4H-SiC in P63mc, B on C's site next to Cl on C's site, 4H polytype, charge -1, spin 1/2, on the hexagonal site of C and the quasi-cubic site of C, about C1 symmetry, nucleus: Si with 4 C at 1.89 to 1.90 Å and 1 Si at 2.65 Å, 2.65 Å from the atom with the most spin | r2SCAN on HSE06 geometries | net spin on the atom (in its Voronoi cell): 0.054 electrons
monoclinic hafnium oxide in P21/c, point defect Ir(Hf), charge -2, spin 1/2, about C1 symmetry, nucleus: Hf with 7 O at 2.04 to 2.21 Å, 3.56 Å from the atom with the most spin | DD-PBE0 on HSE06 geometries (remark: this charge is never the stable one) | net spin on the atom (in its Voronoi cell): 0.001 electrons